## non-crystalline InGaZnO4, Ga atom (bonded to 4 O; 3.48 Å from the defect) at an O vacancy (charge +2; the missing O was bonded to 1 In, 2 Ga and 1 Zn; nearest metals Ga at 2.2 Å, Ga at 2.2 Å, In at 2.3 Å, Zn at 2.7 Å and In at 3.3 Å)
LAK on r2SCAN geometries results
remark: such values missed their lab check; a learned potential made the glass; the sign means little, as η is near 1
⁷¹Ga quadrupole coupling constant (C_Q): 14.3 MHz